DFT results

Calculations on BiCuS3 [Pnma] with r2SCAN shifted to the HSE06 gap yield a calculated absorption edge offset above E_g of 0.33 eV, a direct absorption edge (α = 10 μm⁻¹) of 1.52 eV, an absorption coefficient at 589 nm from direct transitions of 44 per μm and an ideal solar cell efficiency for a 0.5 μm thick absorber with direct absorption only of 20.3 %.

Calculations on YbRhGe [Pnma] with r2SCAN meta-GGA yield a D(E_F) of 1.06 per eV per atom.